{"formula": "Rh5Cu2", "sg": "Immm", "case": "ε_[001] = -1.2%, uniaxial", "xc": "r2SCAN meta-GGA", "lattice constant a [Å]": 2.686, "lattice constant b [Å]": 3.753, "lattice constant c [Å]": 18.24, "density [g/cm³]": 11.59, "mean distance to the nearest neighbour [Å]": 2.594, "shortest distance from Rh to its first shell of neighbours [Å]": 2.591}
{"formula": "CaGe2", "sg": "P42/mnm", "xc": "mTASK", "density of states within about 0.2 eV of the Fermi level [states/eV per atom]": 0.169}